Simulation summary

formula  case  method  remark  log10 of the reaction frequency per molecule (s⁻¹) in 100 Pa of co-reactant at 400 °C
gas-phase reaction Rh(iPr-amd)(CO)2 + NH3 → Rh(NH2)(CO)2 + HiPr-amd  iPr-amd: N,N'-diisopropylacetamidinato  transition-state theory on ωB97M(2)//PBE0-D3(BJ)  not checked against measurements; the saddle lies below the separated products; the barrier from the reactants' complex may be much higher  -2.3